Calculated properties

crystal & space group & system & method & remark & harmonic wavenumber [cm-1] \\
\hline
hydroxylated monoclinic HfO2(-111), with 2.3 terminal OH and 2.3 bridging OH per nm² & - & loss peak (mostly the O-H stretch of hydrogen-bonded OH bonded to two Hf) in the infrared difference spectrum (after less before, reacting groups only, field normal to the surface, 20 cm-1 line width) of the step O-H* + MoO2Cl2 → O-MoO2Cl* + HCl, 1.3 nm² cell & r2SCAN+rVV10 & such values missed their lab check in r2SCAN+rVV10; the product may have lower forms & 3110 \\
β-Si$_3$N$_4$(0001) surface terminated with 6.0 NH$_2$ and 6.0 NH per nm² & - & band of the Mo-N stretch of N bonded to Mo and Si (mixed with the Si-N stretch of N bonded to Mo and Si; one mode per cell) at the reacting site after the step N-MoCl4* + NH3 → N-MoCl3(NH2)* + HCl (earlier: MoCl5 binds at N-H and loses Cl as HCl; one surface proton had also moved), computational cell 1.5 nm² in area & rev-vdW-DF2 & such values missed their lab check in r2SCAN+rVV10; the product may have lower forms & 1043 \\
alpha-quartz silicon(IV) oxide & - & $\mathrm{B_{Si}}$–$\mathrm{Cu_{i}}$ complex, charge 0, C1 symmetry, local vibrational mode: the highest of 4, mostly of atoms other than the defect's B, in a phonon gap & RPBE at r2SCAN's lattice & its lab check passed, but had no case like this & 984 \\
otherwise H-covered Si(001)-2×1 & - & band of the wag of GeH2 bonded to two Si (mixed with the twist of GeH2 bonded to two Si; one mode per cell) at the reacting site before the step Cl* + H* → HCl(g) (with one atom from each of two neighbouring top atoms that aren't dimerised (GeH-Cl and GeH-H); each site atom also has an outer H), 2.4 nm² cell & PBEsol & - & 559 \\
alpha-Al2O3 & R-3c & N on O's site next to interstitial H, charge 0, C1 symmetry, local vibrational mode: the 2nd highest of 3, a bend or wag of H across its bond to N & HSE06 at r2SCAN's lattice & - & 1266 \\